{"formula": "indium antimonide", "sg": "Pmna, no. 53", "lab value": "InSb (F-43m): band gap = 0.17 eV (298 K)", "xc": "AM05", "calculated energy band gap [eV]": 0.00}
{"formula": "gold(I) cyanide", "sg": "R3m, no. 160", "xc": "TASK", "calculated energy band gap [eV]": 4.03}
{"formula": "Co7 Cu2 Y3", "sg": "R-3m, no. 166", "xc": "HSE06", "calculated energy band gap [eV]": 0.00}
{"formula": "Fe9 O10", "sg": "P-1, no. 2", "xc": "vdW-DF-C09", "remark": "not the ground state", "calculated energy band gap [eV]": 0.00}
{"formula": "Ga3 Ge2 O14 Sr3 Ta1", "sg": "P321, no. 150", "xc": "HSE06", "calculated energy band gap [eV]": 5.37}
{"formula": "Al2 Cu1", "sg": "I4/mmm, no. 139", "lab value": "Al2 Cu1 (Al2 Cu1 type, I4/mcm): band gap = 0 eV (a metal, no gap)", "xc": "r²SCAN+D3(BJ)", "calculated energy band gap [eV]": 0.00}
{"formula": "C10H9BrN2O", "sg": "P-1, no. 2", "xc": "HSE06+D3", "calculated energy band gap [eV]": 4.07}
{"formula": "cubic barium titanate", "sg": "Pm-3m, no. 221", "lab value": "band gap = 3.41 eV (thermal gap from high-temperature equilibrium conductivity (above 600 C), conductivity minimum vs PO2)", "xc": "GW (G₀W₀@PBE)", "calculated energy band gap [eV]": 3.06}
{"formula": "C10H4F2O2S", "sg": "Pnma", "xc": "r²SCANh", "calculated energy band gap [eV]": 4.35}
{"formula": "TlIrS2", "sg": "P63/mmc", "case": "on the lattice of CsIrS2", "xc": "r2SCAN", "remark": "doubtful: the gap is so narrow that the bands may be crossed or inverted", "calculated energy band gap [eV]": 0.03}
{"formula": "Ca2 Co1 I6", "sg": "P-31m, no. 162", "case": "external pressure of 1 GPa", "xc": "PBEsol+DMFT", "remark": "doubtful: the run may have ended in a false, metastable or unconverged electronic or spin state", "calculated energy band gap [eV]": 3.71}
{"formula": "Mn4N", "sg": "Pm-3m", "case": "+1.6% uniaxial strain along [111], other dimensions held", "xc": "HSE06", "calculated energy band gap [eV]": 0.00}
{"formula": "Mn3FePd4", "sg": "P2/m", "case": "-0.5% biaxial strain in the (001) plane", "xc": "vdW-DF2", "calculated energy band gap [eV]": 0.00}
{"formula": "Cd1 Hf1 Mg1 Zn1", "sg": "Cm, no. 8", "xc": "SG4", "calculated energy band gap [eV]": 0.00}
{"formula": "ordered Cs0.5K0.5CaAs", "sg": "P4mm, no. 99", "xc": "DD-RSH-CAM", "calculated energy band gap [eV]": 2.22}
{"formula": "YSc3BN5", "sg": "Imm2", "xc": "evGW0@PBEsol", "calculated energy band gap [eV]": 0.49}
{"formula": "Cd1 Mg1 Se3 Zn1", "sg": "Imm2, no. 44", "xc": "M06-SX", "calculated energy band gap [eV]": 2.51}
{"formula": "Cr1 F6 Hg1", "sg": "R-3, no. 148", "xc": "PBEsol", "calculated energy band gap [eV]": 0.00}
{"formula": "Pd1 Sb3 Ta2", "sg": "P-4m2, no. 115", "case": "using the Hf2PdSb3 cell parameters", "xc": "LDA", "calculated energy band gap [eV]": 0.00}
{"formula": "Zr2N2O", "sg": "I4/mmm", "case": "+1% biaxial strain in the (100) plane", "xc": "GW (G₀W₀@HSE06)", "calculated energy band gap [eV]": 3.20}
{"formula": "Cs3 Cu1 P1 Rb2 Sb1", "sg": "R3m, no. 160", "xc": "r2SCAN", "calculated energy band gap [eV]": 1.42}
{"formula": "Br2 Cl4 Rb2 Te1", "sg": "I4/mmm, no. 139", "xc": "HSE06", "calculated energy band gap [eV]": 2.97}
{"formula": "Al1 Au1 B2 V4", "sg": "P-6m2, no. 187", "xc": "LDA", "calculated energy band gap [eV]": 0.00}
{"formula": "TaS2", "sg": "R-3m", "case": "+2.25% shear strain between [11-20] and [0001]", "xc": "HSE06+D3(BJ)", "calculated energy band gap [eV]": 0.00}